DFT results

- MgO, N incorporated on the O sublattice adjacent to Ti incorporated on the Mg sublattice, charge +2, spin 1/2, about C2v symmetry: PBEsol on HSE06 geometries spin population summed over all Mg atoms 0.04 electrons, spin population summed over all N atoms 0.59 electrons, spin population summed over all O atoms 0.39 electrons, spin population summed over all Ti atoms -0.02 electrons